Computed values

rhombohedral CB4Cl6O (R3m) by DFT (LDA) (remark: doubtful: the result may have an error that comes from the set-up or the analysis) -> electron effective mass 2.85 electron masses
tetragonal RhNiP (P4/nmm) by DFT-PBEsol -> lattice constant a 3.464 Å, lattice constant c 5.841 Å, density 9.126 g/cm³, mean distance to the nearest neighbour 2.249 Å
tetragonal Fe5Co2Ni (P42/mmc) by DFT-PBEsol -> volume 11.0 Å³ per atom
C10H10Cl4N2Pt (C2/m), at 6 GPa by HSE06+D3(BJ) -> computed smallest direct gap 2.239 eV
cubic Rb3SbTe4 (I-43m) by DFT-HSE06 -> density 4.144 g/cm³, mean distance to the nearest neighbour 3.073 Å, lattice constant a 8.930 Å, mean distance from the Sb site to its 4 nearest neighbours 2.728 Å
Co3IrNi4 (P4/mmm) by PBEsol+DMFT -> largest lasting moment of a d shell in the paramagnet 1.280 μB, largest instantaneous moment of a d shell 1.762 μB, mass enhancement of the quasiparticles 2.838
Mg2CuAlS4 (I-42m), on the lattice of Mg2CuAlSe4 by SCAN -> electron effective mass 0.24 electron masses
tetragonal Ag7Cu (I4/mmm) by DFT-PBEsol -> elastic constant C44 55.62 GPa, Poisson's ratio (Hill average) 0.367, longitudinal speed of sound in a polycrystal 4.022 km/s, transverse speed of sound in a polycrystal 1.845 km/s, elastic Debye temperature 245.5 K
Sr2MnO3 (C2/c), +1% biaxial strain in the (001) plane by DFT-r2SCAN (remark: not the ground state) -> largest spin moment on one atom 4.283 μB, energy relative to the unstrained cell 1.202 meV/atom, mean in-plane stress, positive in tension 1.367 GPa
orthorhombic SrCo2O3 (Cmmm), [001]–[010] shear strain: +1.12% by HSE03 (remark: doubtful) -> largest spin moment on one atom 1.711 μB
tetragonal MgHg2WN4 (I-42m) by DFT-r2SCAN -> density 9.209 g/cm³, mean distance to the nearest neighbour 2.015 Å, lattice constant a 4.860 Å, lattice constant c 10.16 Å, mean distance from the Hg site to its 4 nearest neighbours 2.305 Å
trigonal Lu2S2Te (P-3m1) by DFT-r2SCAN -> volume 25.2 Å³ per atom
BaSrTiRuO6 (F-43m), +1.5% uniaxial strain along [111] by r2SCAN+D3(BJ) -> density of states within about 0.2 eV of the Fermi level 0.215 states/eV per atom, spin polarisation near the Fermi level -100 %, largest spin moment on one atom 1.247 μB, energy relative to the unstrained cell 2.246 meV/atom, uniaxial stress, positive in tension 3.884 GPa
Na3AlF6 (I4/mmm), at 10 GPa by DFT-HSE06 -> electron effective mass 0.61 electron masses
Cd5Hg2STe6 (Cm) by PET-OMat-S+D3(BJ) (machine-learned potential) (remark: without LO-TO splitting) -> highest zone-center phonon 252 cm⁻¹
trigonal V3MoAl2C2 (P3m1) by DFT-PBEsol -> density 5.599 g/cm³, mean distance to the nearest neighbour 2.197 Å, lattice constant a 2.921 Å, lattice constant c 13.12 Å, mean distance from the Mo site to its 3 nearest neighbours 2.089 Å
orthorhombic TaNb3O8F4 (Pmm2) by DFT-PBEsol (remark: doubtful) -> electron effective mass 0.63 electron masses
GdZnSi (P-6m2) by SCAN+rVV10 -> formation energy -0.66 eV per atom
tetragonal Hf2Cu2GeSiSb2 (P-4m2) by r2SCAN+SOC -> density of states within about 0.2 eV of the Fermi level 0.200 states/eV per atom
trigonal YAuTe2 (P-3m1) by PET-OMat-S+D3(BJ) (machine-learned potential) -> formation energy -0.81 eV per atom
tetragonal VFe2 (I4/mmm) by LDA+SOC (remark: doubtful) -> density of states within about 0.2 eV of the Fermi level 0.780 states/eV per atom, largest spin moment on one atom 1.939 μB, largest orbital moment on one atom, in size 0.044 μB
trigonal Mg4PbSiO8 (P3m1) by DFT-r2SCAN -> onset of strong absorption (10 per μm) 3.161 eV, reflectance at 589 nm 11.00 %, refractive index at 589 nm 1.992, extinction coefficient at 589 nm 0.000, refractive index at 193 nm 1.924, extinction coefficient at 193 nm 0.120
cubic ReRuFeAl (F-43m) by DFT-r2SCAN (remark: doubtful) -> shear modulus (Hill average) 59.18 GPa, Young's modulus (Hill average) 163.7 GPa, elastic constant C11 250.6 GPa, elastic constant C12 224.7 GPa, elastic constant C44 141.2 GPa, Poisson's ratio (Hill average) 0.383
orthorhombic SrPtO3 (Imma) by BLYP (remark: doubtful: the gap is so narrow that the bands may be inverted) -> hole mass (harmonic mean over directions) 1.721 m_e